Within r²SCAN+rVV10, Cs2AgAuS2 in C2/m is found to have a volume per atom of 32.0 Å^3/atom. Within r²SCAN+rVV10, Fr₂CsYBr₆ in I4/m is found to have a volume per atom of 43.5 Å^3/atom. Ag₂PdF₆ in P3̄m1 was studied in r²SCAN+rVV10, where its volume per atom equals 12.2 Å^3/atom. Within r²SCAN+rVV10, Ac₂TeI₂ in R3̄m is found to have a volume per atom of 41.8 Å^3/atom. Within DFT (r2SCAN), BaCd₂Sn₂ in I4/mmm is found to have a volume per atom of 29.7 Å^3/atom. Mn₄O₃S in I222 was studied in DFT (PBE), where its volume per atom equals 14.1 Å^3/atom. Mn₃Fe₂F₁₂ in R3̄c was studied in r²SCAN+U, where its volume per atom equals 19.2 Å^3/atom. Li₂IrPb in F4̄3m was studied in DFT (r2SCAN), where its volume per atom equals 16.2 Å^3/atom. NiCuAl₃ in P2₁/m was studied in DFT (r2SCAN), where its volume per atom equals 14.0 Å^3/atom. Within r²SCAN+U, LaMn₇O₁₂ in C2/m is found to have a volume per atom of 10.5 Å^3/atom. Tl₄SiS₄ in Cc was studied in DFT (PBE), where its volume per atom equals 30.3 Å^3/atom. Within DFT (r2SCAN), ordered CsI₀.₅Br₀.₅ in R3̄m is found to have a volume per atom of 53.7 Å^3/atom.